Q: What does scalar-relativistic r2SCAN give for the P–La pair (neutral atoms, isolated) (pair energy minus the sum of the isolated-atom energies, lowest state found) (remark: not checked against measurements)?
A: The pair interaction energy at an interatomic distance of 0.25 Å is 8789.2 eV, the pair interaction energy at an interatomic distance of 0.3 Å is 5825.5 eV, the pair interaction energy at an interatomic distance of 0.35 Å is 3928.5 eV, the pair interaction energy at an interatomic distance of 0.4 Å is 2742.5 eV, the pair interaction energy at an interatomic distance of 0.45 Å is 1986.3 eV and the pair interaction energy at an interatomic distance of 0.5 Å is 1483.7 eV.

Task: estimate the HSE06 result for a P–H defect pair (P_Si–H_i) in β-silicon nitride (μ_tot(q = +2) = 0 μB, μ_tot(q = +1) = 1 μB, q = +1 in a metastable atomic configuration) (remark: one charge is never the lowest (negative U); the pair isn't bound at some charges; from an extrapolated curve; such values missed their lab check).
Answer: lattice relaxation energy in charge state +1, starting from the relaxed structure of charge state +2 1.07 eV and Huang–Rhys factor in charge state +1, starting from the geometry of charge state +2 19

Q: What does ωB97M-V/C-PCM//B3LYP-D4 give for water-induced Ge–Sn bond scission in aqueous GeH2(OH)-SnH3 (a molecular model of GeSn) (microsolvated by 3 additional waters, in pure water, direct adduct-free channel, not the lowest channel located) (remark: this method missed its lab check)?
A: The Δ‡G at 25 °C (greatest increase from the reactants or any preceding local minimum) is 123.6 kJ mol⁻¹.

Q: What does LC-ωPBE-D3(BJ)/SMD//B3LYP-D4 give for the hydrolytic cleavage of the Si-Si bond of Si(OH)3-SiH3 in liquid water (cluster model for Si) (no further explicit waters, etchant at 1 mol/L, direct path with no adduct) (remark: this method missed its lab check; the change with temperature is unreliable)?
A: The log10 of the per-bond transition state theory rate in s⁻¹ at 80 °C in pure H2O is -12.1 and the log10 of the per-bond transition state theory rate in s⁻¹ at 160 °C in pure H2O is -8.2.

Q: What does HSE06 on r2SCAN geometries give for an In atom (bonded to 5 O and 1 H; to 6 O without the defect; 1.98 Å from the defect) at an O vacancy holding two H (charge 0; as two H on metals; the missing O was bonded to 1 In and 2 Ga; nearest metals Ga at 1.8 Å, In at 2.2 Å, Ga at 2.5 Å, Ga at 2.9 Å and Ga at 3.5 Å) in amorphous In-Ga oxide (In:Ga = 3:1) (remark: such values missed their lab check, which had only other elements; a learned potential made the glass)?
A: The ¹¹⁵In quadrupole coupling C_Q (eQV_zz/h) is 118 MHz.

Task: estimate the vdW-DF2 result for SiMe3(OH) adsorbed on bare Cu(111) (coverage 1.14 per nm², intact) (remark: the same calculation in r2SCAN+rVV10 missed its lab check).
Answer: adsorption energy, negative when adsorption is favourable -0.46 eV

Task: estimate the scalar-relativistic r2SCAN result for the Be–Ge pair (neutral atoms, isolated) (energies in the center-of-mass system, classical scattering by the repulsive branch of the lowest state identified) (remark: not checked against measurements).
Answer: momentum-transfer cross section at 100 eV 1.92 Å², momentum-transfer cross section at 300 eV 1.00 Å², momentum-transfer cross section at 1000 eV 0.423 Å² and momentum-transfer cross section at 3000 eV 0.164 Å²

Q: What does ωB97M-V//ωB97X-D3(BJ) give for gaseous Rh(MeCp)2⁺ (cation of: bis(methylcyclopentadienyl)rhodium)?
A: The multiplicity of the electronic ground state is 1.

Task: estimate the HSE06 ΔSCF on r2SCAN+rVV10 geometries result for a C atom (in C2H5Zn; bonded to 3 H and C) of the adsorbed product of the step O-H* + ZnEt2 → O-ZnEt* + C2H6 on OH-terminated anatase TiO2(001) (4.7 terminal OH nm⁻²) (areal coverage of 0.78 per square nanometer) (remark: not checked against measurements; the real surface's full reconstruction is left out; the product may have lower forms).
Answer: core-level C 1s binding-energy shift (relative to C bonded to 3 H and C in gaseous ZnEt2) -0.78 eV

Task: estimate the LAK on r2SCAN geometries result for a Zn atom (bonded to 4 O at 1.93 to 2.08 Å) in amorphous In-Ga-Zn oxide (In:Ga:Zn = 2:2:1) (defect-free, quenched sample 7) (remark: such values missed their lab check; a learned potential made the glass).
Answer: zinc-67 quadrupolar coupling C_Q 16.5 MHz

Task: estimate the transition-state theory on r2SCAN+rVV10 result for the reaction HfCl4 → HfCl3* + Cl* on bare (111) face of rhodium (lateral cell area 0.99 nm², under 10 Pa of gas) (remark: this method missed its lab check on sticking probabilities; r2SCAN+rVV10's magnetism here may be an artefact).
Answer: activation energy for reaction out of the adsorbed state from the Arrhenius equation at 250 °C 0.20 eV, log10(A / s⁻¹) for the reaction from the adsorbed state at 250 °C 12.7, log10 k_fwd (k_fwd in s⁻¹, adsorbed reactant) at 250 °C 10.8, log10 of the rate constant of the reverse reaction in s⁻¹ at 250 °C 11.2 and log10 of the one-way (forward) rate per site in s⁻¹ at 250 °C, with no reverse reaction 4.1

Task: estimate the r2SCAN result for an O atom (bonded to 1 In, 1 Ga and 1 Zn; 3.33 Å from the defect) at interstitial H (charge +1; as a hydroxyl; nearest metals Ga at 2.5 Å, Zn at 2.5 Å, Zn at 2.6 Å, Zn at 2.7 Å and In at 2.8 Å) in amorphous 1:1:4 indium-gallium-zinc oxide (remark: such values missed their lab check; a learned potential made the glass).
Answer: ¹⁷O quadrupolar coupling constant C_Q 4.96 MHz and electric field gradient asymmetry parameter 0.30

Task: estimate the r2SCAN+rVV10 result for the reaction Si-N + H2 → Si-H + H-N of one molecule with one Si-N bond in a-SiOCN containing 11 at.% H (Si40O40N18C10H14 cell) (at one 1.77 Å bond picked as typical, with the attacked Si bonded to 1 O, 2 N and 1 C, and the leaving N to 3 Si at angles of 107° and 122° to the bond, at the transition state) (remark: the glass is a bond-switching model; the attacked bond doesn't fully break).
Answer: imaginary frequency ωi of the unstable mode in an otherwise rigid glass 1389 1/cm, leaving-group distance d(Si–N_lg) at the attacked Si 1.91 Å, distance between the attacked Si and the attacking H of the molecule 1.71 Å, distance between the attacking H of the molecule and the transferred H 1.08 Å and r(leaving N···transferred H) 1.26 Å

Task: estimate the ωB97M-V/SMD//B3LYP-D4 result for the aqueous cleavage of the Si-C bond of Si(OSiH3)(OH)2-CH3 (a cluster model of a low-k organosilicate) by acid hydrolysis with H3O⁺ (3 further explicit waters, etchant at 1 mol/L, dissociative path) (remark: this method missed its lab check; probably too high, as the hydronium must stay beside the bond).
Answer: Gibbs free energy of the reactant complex relative to the separated reactants at 25 °C 30.2 kJ mol⁻¹, Gibbs energy of the first transition state relative to the separated reactants (Si-C breaks and H transfer, 25 °C) 177.5 kJ/mol, relative Gibbs free energy of the intermediate at 25 °C (bond broken and not replaced, separated reactants = 0) 156.1 kJ mol⁻¹ and ΔG(separated reactants → product complex) at 25 °C -44.2 kJ mol⁻¹

Task: estimate the PBEsol ΔSCF on r2SCAN geometries result for a H–O defect pair (H_i–O_i) in IGZO (space group P2/m, no. 10) (Ga and Zn ordered in rows, charge +1, on the O site with 1 Ga at 1.94 Å and 3 In at 2.21 to 2.23 Å, atom: Ga with 5 O at 1.86 to 2.11 Å, 2.4 Å from the defect) (remark: such values missed their lab check, which had only other elements).
Answer: Ga 2p binding energy shift with respect to the pristine bulk 0.57 eV

Q: What does ωB97X-D3(BJ) give for gaseous InHF2⁺ (doublet, rearranged, cation of: difluorohydridoindium)?
A: The zero-point energy correction is 0.344 eV.

Task: estimate the transition-state theory on RPBE with r2SCAN+rVV10's prefactor result for a single Mo adatom on Mo(110) with a 3:1 Mo:Pd mixed surface layer (remark: not checked against measurements; the added element's arrangement is assumed).
Answer: adatom hop rate per path along the easy diffusion direction at 25 °C 1.8e-08 s⁻¹, adatom hop rate per path along the easy diffusion direction at 100 °C 0.00021 s⁻¹, adatom hop rate per path along the easy diffusion direction at 250 °C 9.5 s⁻¹ and adatom hop rate per path along the easy diffusion direction at 400 °C 3600 s⁻¹

Task: estimate the RPBE//rev-vdW-DF2 result for the reaction C6H6* → cyclo[CCHCHCHCHCH]* + H* on Si-terminated hexagonal MoSi2(10-11).
Answer: saddle-point energy with respect to the gaseous reactant 1.27 eV

Task: estimate the RPBE//r2SCAN+rVV10 result for the reaction Zr(C2H5)3* + F* → ZrF(C2H5)3(g) at the added Zr atom (originally bonded to 6 F) on β-ZrF4(100) + 1 ZrF4 unit (1.54 nm² supercell) (remark: not checked against measurements).
Answer: etch product desorption energy 0.15 eV

Q: What does r2SCAN+rVV10//rev-vdW-DF2 give for the reaction HI* → H* + I* on Ni/Si-terminated NiSi(010) (axes b < a < c) (remark: the same calculation in rev-vdW-DF2 missed its lab check; no saddle was found on the path)?
A: The Ea along the proposed path (from the adsorbed reactant) is 0.05 eV and the E_max of the proposed path vs. gas-phase reactant is -0.42 eV.

Q: What does ωB97M-V//r2SCAN+rVV10 give for bis(cyclopentadienyl)dihydridomolybdenum adsorbed on a full inhibitor layer of (dimethylamino)trimethylsilane (bound by SiMe3(NMe2) + H* → SiC3H9* + C2H7N; 2.7 per nm²) on a-Al2O3 slab with 7.2 surface OH per nm² (surface cell area 1.11 nm²) (remark: not checked against measurements; one patch of a glass that a learned potential made; the slab has a lower form)?
A: The molecular adsorption energy (negative if bound) is -0.77 eV.

Q: What does r2SCAN+SOC give for Ru4LaP12 (space group Im-3, no. 204) (geometry optimized at the r²SCAN level)?
A: The mean Fermi velocity vF is 2.50 ×10⁵ m/s.

Task: estimate the RPBE on rescaled r2SCAN geometries result for a free-standing 0.45 nm diameter [010] nanowire of TiSi (space group Pnma) (4 atoms per repeat, as Ti2Si2) (remark: a lower magnetic state may have been missed).
Answer: largest local magnetic moment on any atom 1.12 μ_B, minimum atomic magnetic moment m_min (negative when opposite to the largest moment) 0.00 μ_B and Σμ_i over all atoms in the 4-atom cell 2.24 μ_B

Q: What does r2SCAN+rVV10 give for the reaction NH2* + aniline → NHPh* + NH3 (surface group's replacement) on Si(100)-2×1 slab with one NH2 on every dimer atom on one side of the row and one H on every dimer atom on the other (cell area 1.18 nm²) (remark: its k-points omit Γ, so the gap may be too wide)?
A: The lowest unoccupied orbital energy of the slab on the vacuum scale after the step, once any gaseous product has left is -3.02 eV.

Q: What does RPBE//rev-vdW-DF2 give for SiF* → F* + Si* on the Si-terminated C54-TiSi2(111) surface (remark: not checked against measurements; the surface itself rearranges)?
A: The surface reaction energy ΔE, each adsorbate in its own cell is -0.05 eV.

Q: What does CCSD(T)//ωB97X-D3(BJ) give for the gas-phase DEA reaction PdF3 + e⁻ → PdF2 + F⁻ (remark: not checked against measurements; a ground state's spin is unsure)?
A: The 0 K thermochemical threshold energy is -1.46 eV.

Task: estimate the r2SCAN result for BaRh2B2 (space group I4/mmm) (r2SCAN structure).
Answer: areal ballistic conductance for transport normal to the (001) plane 0.183 ×10¹⁵ S/m², areal ballistic conductance for transport normal to the (100) plane 0.276 ×10¹⁵ S/m², areal ballistic conductance for transport normal to the (110) plane 0.304 ×10¹⁵ S/m², areal ballistic conductance for transport normal to the (101) plane 0.272 ×10¹⁵ S/m² and areal ballistic conductance for transport normal to the (111) plane 0.300 ×10¹⁵ S/m²

Q: What does scalar-relativistic r2SCAN give for a pair of neutral Be atoms in vacuum (lowest-energy electronic state found)?
A: The highest occupied molecular orbital (HOMO) energy at r = 2 Å is -4.49 eV and the highest occupied molecular orbital (HOMO) energy at r = 2.2 Å is -4.61 eV.

Q: What does r2SCAN give for a stack of amorphous HfO2 between W(110) electrodes (interface 1) (remark: one small model of the interface; the same calculation in HSE06 failed its lab check)?
A: The electron injection barrier from the gate Fermi level into the oxide conduction band is 1.22 eV.

Task: estimate the PBEsol on HSE06 geometries result for substitutional Fe on the Si site (Fe_Si) in quartz (silica) (space group P3221, no. 154) (charge -1, spin 5/2, about C2 symmetry, nucleus: Si with 4 O at 1.58 to 1.63 Å, 3.14 Å from the atom with the most spin, mean of 2 alike).
Answer: spin density integrated over the atom's Voronoi cell 0.019 electrons

Q: What does binary-encounter-Bethe (BEB) theory on Hartree-Fock orbitals with an ωB97M-V threshold give for gaseous Sc(MeCp) (name: (methylcyclopentadienyl)scandium) (remark: not checked against measurements; Hartree-Fock's electronic state may differ from DFT's)?
A: The ⟨σ_ion v⟩ for Maxwellian electrons at kT_e = 2 eV is 4.1e-15 m³/s, the ⟨σ_ion v⟩ for Maxwellian electrons at kT_e = 3 eV is 1.5e-14 m³/s, the ⟨σ_ion v⟩ for Maxwellian electrons at kT_e = 5 eV is 5.1e-14 m³/s and the ⟨σ_ion v⟩ for Maxwellian electrons at kT_e = 10 eV is 1.7e-13 m³/s.

Task: estimate the a collision-limit estimate on PBE0-D3(BJ) result for the gas-phase reaction [PbBr2]2 → 2 PbBr2 (remark: not checked against measurements).
Answer: upper-bound log10 k(p→∞) at 200 °C, with k in s⁻¹ 5.4, upper-bound log10 k(p→∞) at 300 °C, with k in s⁻¹ 7.8 and upper-bound log10 k(p→∞) at 400 °C, with k in s⁻¹ 9.5